hexagonal gadolinium sesquioxide
functional: r2SCAN
percent change in lattice parameter a per 1% change in volume: 0.21
percentage lattice strain Δc/c at 1% volume dilatation: 0.57